1. Sn2NiCu (P-3m1, #164): DFT-PBEsol cell volume per atom 17.6 Å³ per atom
2. SiTa (P63/mmc): DFT-PBEsol N(E) within ~0.2 eV of EF 0.455 states/eV per atom, average Fermi velocity 5.487 10⁵ m/s